Simulation summary

* IrCo3Te8 (C2/m), free-standing 2D crystal, number of layers: 1: MS-PBEl DOS within ~0.2 eV of EF 0.441 states/eV per atom
* MgZr3Co2 (P4/mmm): DFT-HSE06 DOS within ~0.2 eV of EF 0.524 states/eV per atom, spin polarisation of the electronic states near the Fermi level 6.86 %, largest atomic spin magnetic moment 1.680 μ_B
* Mo6Ag (Fmmm): DFT-r2SCAN DOS within ~0.2 eV of EF 0.581 states/eV per atom
* La3PdSn3Ge2 (P-62m): DFT-HSE06 DOS within ~0.2 eV of EF 0.437 states/eV per atom
* NdCuAl3 (I4mm): PBEsol+U+SOC DOS within ~0.2 eV of EF 0.265 states/eV per atom, largest atomic spin magnetic moment 2.833 μ_B, maximum absolute local orbital moment 2.082 μ_B
* Ta3AsP2 (P-6m2): DFT-HSE06 DOS within ~0.2 eV of EF 0.120 states/eV per atom
* HfTaS2Se2 (C2/m), free-standing 2D crystal, number of layers: 4: HSE06+D3(BJ) DOS within ~0.2 eV of EF 0.332 states/eV per atom
* Sc3SiSe, (100) film, about 15 Å thick (on the ordered crystal's own axes), with Ga for the outermost Sc: DFT-r2SCAN DOS within ~0.2 eV of EF 0.646 states/eV per atom
* CmPd3 (Pm-3m), (111) surface, 4.7 Å film: DFT-PBEsol (remark: not the ground state) DOS within ~0.2 eV of EF 0.515 states/eV per atom, spin polarisation of the electronic states near the Fermi level 10.67 %, largest atomic spin magnetic moment 6.633 μ_B
* CrRhAs(10-10) slab (P-62m), 11.1-Å-thick slab: DFT-PBEsol (remark: not the ground state) DOS within ~0.2 eV of EF 0.849 states/eV per atom, spin polarisation of the electronic states near the Fermi level 41.73 %, largest atomic spin magnetic moment 3.315 μ_B
* VO(100) slab (P4/nmm), 12.6-Å-thick slab: WC DOS within ~0.2 eV of EF 0.516 states/eV per atom
* SrY2S3(11-20) slab (P-3m1), 7.9-Å-thick slab: DFT-r2SCAN DOS within ~0.2 eV of EF 0.497 states/eV per atom
* LaRu2Ge2(100) slab (I4/mmm), 8.5-Å-thick slab: DFT (LDA) DOS within ~0.2 eV of EF 0.910 states/eV per atom
* Sc2RhZn(110) slab (Fm-3m), 9.2-Å-thick slab: DFT-HSE06 DOS within ~0.2 eV of EF 0.685 states/eV per atom
* Pd5Ag(110) slab (P4/mmm), 11.7-Å-thick slab: MS1 (remark: doubtful) DOS within ~0.2 eV of EF 1.439 states/eV per atom
* IrGe2(110) slab (Fm-3m), 12.5-Å-thick slab: DFT-HSE06 (remark: doubtful) DOS within ~0.2 eV of EF 0.267 states/eV per atom
* Ta2Mo (P-3m1): DFT-r2SCAN DOS within ~0.2 eV of EF 0.970 states/eV per atom
* Mg3Y3Ir2Au (P-62m): r2SCAN+SOC DOS within ~0.2 eV of EF 0.578 states/eV per atom
* Ni2Cu(001) slab (I41/amd), 5.2-Å-thick slab: DFT-r2SCAN DOS within ~0.2 eV of EF 1.015 states/eV per atom, spin polarisation of the electronic states near the Fermi level -73.13 %, largest atomic spin magnetic moment 0.751 μ_B
* Sc5PSe4(100) slab (I4/m), 4.3-Å-thick slab: DFT-PBEsol (remark: doubtful) DOS within ~0.2 eV of EF 0.711 states/eV per atom
* ScPd5Ag2 (I4/mmm), (100) surface, 4.0 Å film: WC DOS within ~0.2 eV of EF 0.435 states/eV per atom
* ScHfZn2(110) slab (Fm-3m), 9.3-Å-thick slab: HISS DOS within ~0.2 eV of EF 0.577 states/eV per atom
* IrCo7Ni2(100) slab (C2/m), 6.2-Å-thick slab: PBEsol+SOC DOS within ~0.2 eV of EF 1.336 states/eV per atom, largest atomic spin magnetic moment 1.840 μ_B, maximum absolute local orbital moment 0.137 μ_B
* Ni2Cu3Al3 (P-62m): DFT-r2SCAN (remark: doubtful: the k-mesh, or the interpolation on it, may be too coarse) DOS within ~0.2 eV of EF 0.278 states/eV per atom
* CaGa2Sn(001) slab (Pnma), 11.3-Å-thick slab: DFT-PBEsol (remark: doubtful) DOS within ~0.2 eV of EF 0.429 states/eV per atom
* Ti2NbAl3 (P-3m1): BEEF-vdW DOS within ~0.2 eV of EF 0.649 states/eV per atom
* Co2Pt3Ni4(001) slab (C2/m), 11.1-Å-thick slab: DFT-PBEsol DOS within ~0.2 eV of EF 1.184 states/eV per atom, spin polarisation of the electronic states near the Fermi level -58.80 %, largest atomic spin magnetic moment 1.902 μ_B
* CaSn2 (R-3m), (11-20) surface, 6.6 Å film: DFT-PBEsol DOS within ~0.2 eV of EF 0.853 states/eV per atom
* TaV5W6, thin (001)-oriented layer, approximately 13 Å thick, {110} in cubic notation, with niobium replacing the outermost vanadium: DFT-PBEsol DOS within ~0.2 eV of EF 0.776 states/eV per atom
* TiTa2W4(001) slab (C2/m), 21.3-Å-thick slab: DFT-r2SCAN DOS within ~0.2 eV of EF 0.734 states/eV per atom
* CaAuAgIn(110) slab (F-43m), 7.3-Å-thick slab: optB88-vdW (remark: doubtful) DOS within ~0.2 eV of EF 0.354 states/eV per atom
* PdFeOTe (P4/nmm): BEEF-vdW DOS within ~0.2 eV of EF 0.742 states/eV per atom, spin polarisation of the electronic states near the Fermi level -37.22 %, largest atomic spin magnetic moment 2.932 μ_B